formula & case & method & result \\
\hline
gaseous Ni(O2CH) & name: (formato)nickel & ωB97M-V without VV10//ωB97X-D3(BJ) & permanent dipole moment 2.68 D \\
isolated neutral Al–Sr diatomic system & lowest electronic state found, positive if the Sr end is positive & scalar-relativistic r2SCAN & dipole moment at a separation of 1.1 Å 4.78 D; dipole moment at a separation of 1.2 Å 5.12 D; dipole moment at a separation of 1.3 Å 5.43 D; dipole moment at a separation of 1.4 Å 5.82 D; dipole moment at a separation of 1.5 Å 6.23 D; dipole moment at a separation of 1.6 Å 6.60 D \\
gaseous Si(OH)(OEt)2 & name: diethoxo(hydroxo)silicon & ωB97M-V without VV10//ωB97X-D3(BJ) & permanent dipole moment 0.82 D \\
an isolated pair of neutral Y and Hf atoms & lowest electronic state found, positive if the Hf end is positive & scalar-relativistic r2SCAN & dipole moment at a separation of 2.4 Å -0.30 D \\
gaseous SiMe(NH2)2 & name: diamido(methyl)silicon & ωB97M-V without VV10//ωB97X-D3(BJ) & permanent dipole moment 0.90 D \\
isolated neutral F–Pb diatomic system & lowest electronic state found, positive if the Pb end is positive & scalar-relativistic r2SCAN & dipole moment at a separation of 0.6 Å 2.10 D; dipole moment at a separation of 0.7 Å -0.91 D; dipole moment at a separation of 0.8 Å -0.83 D; dipole moment at a separation of 0.9 Å -3.93 D; dipole moment at a separation of 1 Å -3.62 D; dipole moment at a separation of 1.1 Å -4.63 D \\
gaseous ScCl3(NH3) & name: amminetrichloroscandium & ωB97M-V without VV10//ωB97X-D3(BJ) & permanent dipole moment 5.52 D \\
gaseous W(NMe2)6 & - & PBE0-D3(BJ) & permanent dipole moment 0.00 D; HOMO level -5.65 eV; calculated HOMO–LUMO gap 4.54 eV; zero point energy 1299.8 kJ/mol; absolute entropy at 298 K (standard state) 707 J/(mol K); harmonic vibrational frequency of the most intense IR band 2971 cm-1 \\